WTeCl4 in P-1, No. 2 | HSE06+D3(BJ) (remark: doubtful) | electron effective mass: 1.43 m0
In2AgPS2 in I-4m2, No. 119 | rMGGAC | electron effective mass: 0.17 m0
Al2Ag2S3O in Pc, No. 7 | GGA-PBEsol | electron effective mass: 0.23 m0
VBrCl in P3m1, No. 156 | DFT-LDA (remark: not the ground state) | electron effective mass: 1.00 m0
Cd3PFI2 in Pm, No. 6 | HSE | electron effective mass: 0.24 m0
AlGaSrSe4 in P4/nbm, No. 125 | r²SCAN | electron effective mass: 0.33 m0
NaK2SbO4 in I-4, No. 82 | DFT-LDA (remark: doubtful: it relaxed to a cell whose proportions differ from the given one's by over 8%) | electron effective mass: 0.47 m0
ZrIn2Cl6 in P-3m1, No. 164 | rVV10 | electron effective mass: 0.96 m0
CdHfN2 in R-3m | HSE | electron effective mass: 0.23 m0
InAl3P2Bi2 in Amm2 | HSE | electron effective mass: 0.09 m0
Tl3Ga3S3Te2Se in P31m | mTASK | electron effective mass: 0.17 m0
Pb4SnSeTe4 in C2/m, No. 12 | r²SCAN (remark: doubtful) | electron effective mass: 0.15 m0
TlNaSe2S in Cm, No. 8 | HSEsol | electron effective mass: 0.29 m0
KNbSe3 in R-3 | r²SCAN | electron effective mass: 2.04 m0
Mg2K2PSb in P4mm, No. 99 | GGA-PBEsol | electron effective mass: 0.20 m0
Ga3Zn3Te2SeI3 in P31m, No. 157 | MS-PBEl | electron effective mass: 0.15 m0
Hg4At3Br5 in Cm, No. 8 | r2SCAN+D3(BJ) | electron effective mass: 0.34 m0
InSc2YN4 in Pmmm, No. 47 | vdW-DF-cx | electron effective mass: 0.29 m0
GaAg2BTe2Se2 in C2, No. 5 | PBEsol+D3 | electron effective mass: 0.11 m0
Al4NPAs2 in Amm2, No. 38 | HISS | electron effective mass: 0.20 m0
La4O4TeS in Cmmm, No. 65 | GGA-PBEsol | electron effective mass: 0.64 m0
ScCsTe2 in P63/mmc, No. 194 | BEEF-vdW | electron effective mass: 0.68 m0
HfSe2Br2 in C2/m, No. 12 | BEEF-vdW | electron effective mass: 0.80 m0
Be4Hg2S3Se3 in P3m1, No. 156 | GGA-PBEsol | electron effective mass: 0.20 m0
AgRb5O2Te in P4/mmm, No. 123 | r²SCAN | electron effective mass: 0.60 m0
AuBa2P in Fm-3m, No. 225 | GGA-PBEsol | electron effective mass: 0.12 m0
SnThCs2S4 in P2/m, No. 10 | MGGAC | electron effective mass: 0.69 m0
SnSi5 in Cmc21, No. 36 | MGGAC | electron effective mass: 0.29 m0
AlGaIn4P2As4 in P1, No. 1 | r²SCAN | electron effective mass: 0.07 m0
MoCa3O6 in C2/m, No. 12 | GGA-PBEsol | electron effective mass: 1.13 m0
SrGeP2 in I-42d, No. 122 | GLLB-SC | electron effective mass: 0.42 m0
Al2GaInN4 in R3m, No. 160 | GGA-PBEsol | electron effective mass: 0.18 m0